Computed values

| Crystal | Space group | System | Method | Remark | Result | measured |
|---|---|---|---|---|---|---|
| monoclinic HfSSe | P2_1/m, monoclinic | +1.6% uniaxial strain along [001] | PBE+D3(BJ) | - | cell volume per atom 23.3 Å3/atom | - |
| monoclinic TaWS4 | Cm, monoclinic | +3.6% uniaxial strain along [100] | GGA-PBE | doubtful: the average over energy may be far from the value at the Fermi level itself, and can even change the other way | N(E) within ~0.4 eV of E_F 0.316 states/eV per atom | - |
| orthorhombic PtCu3Al8 | C222, orthorhombic | -3% biaxial strain in the (100) plane | EAM (force field) | - | cell volume per atom 15.7 Å3/atom | - |
| monoclinic zirconium(IV) sulfide (ZrS2) | P2_1/c, monoclinic | - | GGA-PBE | - | calculated band gap E_g 0.56 eV | ZrS2 (phase not stated): band gap = 1.7 eV (bulk) |
| cubic NbMo | Pm-3m, cubic | - | r²SCAN | - | bulk modulus B_0 226 GPa | - |
| cassiterite (stannic oxide) | - | - | GGA-PBEsol | - | m_e* 0.18 m_e | electron mass = 0.3 m_e (density-of-states) |
| HfTaWC3 | C2/c | - | WC | - | N(E) within ~0.4 eV of E_F 0.353 states/eV per atom | - |
| wurtzite lithium fluoride | P6_3mc, hexagonal | at 6 GPa | DFT-LDA | doubtful: it includes the strain energy of another functional's geometry | enthalpy difference with respect to the B1 phase 77.69 meV per atom | - |